| compound | space group | case | theory | remark | formation energy [eV] |
|---|---|---|---|---|---|
| Na2BiSbTe4 | P2/m | neutral point defect V_Te (next to 2 Bi, 3 Na and 1 Sb), 32-atom cell, chemical potentials of the pure elements | PBEsol | - | 1.8 |
| VTa4NbC6 | P3m1 | neutral Ta vacancy (site 1 of 4), 48-atom cell, from the pure elements | PET-OMat-S (machine-learned potential) | - | 4.3 |
| Ba3Sc2Bi4 | C2/m | neutral Sc-on-Bi antisite (3-fold site), 27-atom cell, from the pure elements | N12 | doubtful: it includes the strain energy of another functional's geometry | 3.5 |
| ordered Sc0.5Al0.5N | Pm | neutral point defect V_Al (site 1 of 4), 32-atom cell, chemical potentials of the pure elements | r²SCAN | doubtful | 8.9 |
| RbMg4Bi3 | P4/mmm | neutral point defect Mg_i, 32-atom cell, chemical potentials of the pure elements | HSE06 | doubtful: it includes the strain energy of another functional's geometry | 1.5 |
| InGa6P7 | Imm2 | neutral point defect V_P (site 1 of 4), 28-atom cell, chemical potentials of the pure elements | PBEsol | - | 3.3 |
| Y2Ir3Ga | R-3m | neutral point defect V_Ga, 24-atom cell, chemical potentials of the pure elements | HSE06 | doubtful: it includes the strain energy of another functional's geometry | 3.4 |
| LaAu2Ge2 | P4/nmm | neutral point defect La_Au (5-fold site), 30-atom cell, chemical potentials of the pure elements | SG4 | doubtful: it includes the strain energy of another functional's geometry | 1.8 |
| Ba2PtCuSb2 | P-6m2 | neutral point defect C_i, 24-atom cell, chemical potentials of the pure elements | r²SCAN | - | 3.2 |
| Pd2Se3 | R-3c | neutral point defect V_Pd, 30-atom simulation cell, Se-rich chemical potentials | OFR2 | doubtful: it includes the strain energy of another functional's geometry | 0.5 |
| La2Cu3MnGe4 | P-4m2 | neutral point defect V_La, 30-atom cell, chemical potentials of the pure elements | HSE06 | doubtful: it includes the strain energy of another functional's geometry | 5.1 |
| FeCo14Ge | P4/mmm | neutral point defect O_i, 32-atom cell, chemical potentials of the pure elements | PBEsol | - | 0.4 |